Computed values

According to DFT-r2SCAN, the Σ7 (321)[-111] symmetric tilt grain boundary in bcc Mo (pulled along its normal at 0 K with the lateral lattice held, 30-site bicrystal 2.7 Å across at its narrowest with boundaries 13 Å apart, 450 eV cutoff, strain counted from the clean bicrystal's length) has a distance between the Mo-Mo neighbours that the load stretches most (at 0% strain) of 2.82 Å and a radius of the largest void, to the nearest nucleus (at 0% strain) of 2.0 Å.